Simulation summary

optB86b-vdW predicts that MoS2, 6 layers, stacked AbA BcB AbA CaC BcB CaC (registry given bottom first, anions in caps) (remark: not checked against measurements) has a mean electrostatic potential at the atomic positions in layer 2 referenced to that in layer 1 (bottom layer counted first) of -48.6 mV, a mean electrostatic potential at the atomic positions in layer 3 referenced to that in layer 2 (bottom layer counted first) of 57.9 mV, a mean electrostatic potential at the atomic positions in layer 4 referenced to that in layer 3 (bottom layer counted first) of 59.5 mV, a mean electrostatic potential at the atomic positions in layer 5 referenced to that in layer 4 (bottom layer counted first) of 58.1 mV and a mean electrostatic potential at the atomic positions in layer 6 referenced to that in layer 5 (bottom layer counted first) of -65.4 mV.
rev-vdW-DF2 predicts that a 6-layer WSe2 stack with AbA CaC AbA BcB AbA BcB stacking (registry given bottom first, anions in caps) (remark: not checked against measurements) has a mean electrostatic potential at the atomic positions in layer 2 referenced to that in layer 1 (bottom layer counted first) of 61.0 mV, a mean electrostatic potential at the atomic positions in layer 3 referenced to that in layer 2 (bottom layer counted first) of -52.1 mV, a mean electrostatic potential at the atomic positions in layer 4 referenced to that in layer 3 (bottom layer counted first) of -51.5 mV, a mean electrostatic potential at the atomic positions in layer 5 referenced to that in layer 4 (bottom layer counted first) of 50.2 mV and a mean electrostatic potential at the atomic positions in layer 6 referenced to that in layer 5 (bottom layer counted first) of -60.9 mV.
rev-vdW-DF2 gives a 5-layer stack of InSe in AbbA BccB CaaC BccB AbbA stacking (registry given bottom first, anions in caps) (remark: not checked against measurements) a mean electrostatic potential at the atomic positions in layer 2 referenced to that in layer 1 (bottom layer counted first) of 12.5 mV, a mean electrostatic potential at the atomic positions in layer 3 referenced to that in layer 2 (bottom layer counted first) of -7.2 mV, a mean electrostatic potential at the atomic positions in layer 4 referenced to that in layer 3 (bottom layer counted first) of 7.2 mV and a mean electrostatic potential at the atomic positions in layer 5 referenced to that in layer 4 (bottom layer counted first) of -12.5 mV.